Computed values

formula; space group; system; method; HSE06 band gap before the G0W0 quasiparticle correction [eV]
MgFeCr4O8; F-43m; -; DFT (HSE06); 2.85
VB2O4; C2/c; -; DFT (HSE06); 4.88
ScV2O6; Cm; -; DFT (HSE06); 1.99
γ-Ti3O5; -; -; DFT (HSE06); 0.82
1T-Li2MnO2; -; start: HSE06; DFT (HSE06); 4.30
TiV2O4; Imma; start: HSE06; DFT (HSE06); 1.99
Sr3Fe2O5; Immm; -; DFT (HSE06); 2.10
spinel MnFe2O4; Fd-3m; -; DFT (HSE06); 1.62
Sr2CuF6; Cmce; start: HSE06; DFT (HSE06); 4.47
hollandite-type MnO2; -; -; DFT (HSE06); 3.04
TlMnF6; P-1; -; DFT (HSE06); 3.24
LiMnVO4; Cmcm; -; DFT (HSE06); 3.55
Ge2MoO6; C2/c; -; DFT (HSE06); 1.77
CuMnVO4; Cmcm; -; DFT (HSE06); 2.59
CoAl2O4; Fd-3m; -; DFT (HSE06); 5.11
Al2VO5; C2/c; start: HSE06; DFT (HSE06); 3.25
orthorhombic VPO4; Cmcm; -; DFT (HSE06); 3.19
K2Fe4O7; P-31m; -; DFT (HSE06); 3.27
Mg3FeO4; C2/m; -; DFT (HSE06); 2.97
ZnNi4O8; R-3m; -; DFT (HSE06); 1.50
ZnVP2S6; C2; -; DFT (HSE06); 2.99
CoO2; C2/m; -; DFT (HSE06); 2.10
MgV5O10; P1; -; DFT (HSE06); 1.73
VO; Pmmn; -; DFT (HSE06); 3.16
NaFeTi3O8; Cm; -; DFT (HSE06); 3.91